Q: What does r2SCAN meta-GGA give for the (110) surface of Ti2Mo2Ru [I4/mmm] (ending in Ti2Mo2Ru over Ti2Mo2Ru)?
A: The E_vac − E_F is 4.48 eV.

Q: What does r2SCAN meta-GGA give for a (100)-oriented surface of β-brass (CuZn) (half a plane of Zn termination above Cu)?
A: The E_vac − E_F is 4.22 eV.

Q: What does r2SCAN meta-GGA give for the (001) surface of Ti3AlC [Cmcm] (ending in Ti over C)?
A: The E_vac − E_F is 3.82 eV.

Q: What does r²SCAN+rVV10 give for the La4SnBi2 (101) surface [I-42d] (Bi termination above La and Bi)?
A: The E_vac − E_F is 3.62 eV.

Q: What does r2SCAN meta-GGA give for the Ba2LaB18 (001) surface [P4/mmm] (half a plane of Ba termination above B, 4 B, B and Ba)?
A: The E_vac − E_F is 2.43 eV.

Q: What does r2SCAN meta-GGA give for the Y2Cu3Ga4Al (001) surface [P-4m2] (Cu termination above 2 Ga)?
A: The E_vac − E_F is 4.27 eV.

Task: estimate the r2SCAN meta-GGA result for the LaPt2B (0001) surface [P6_222] (LaPt2 termination above B).
Answer: E_vac − E_F 3.35 eV

Task: estimate the r2SCAN meta-GGA result for the (10-11) surface of Y2Co17 [R-3m] (ending in half a plane of Co over YCo2).
Answer: E_vac − E_F 3.84 eV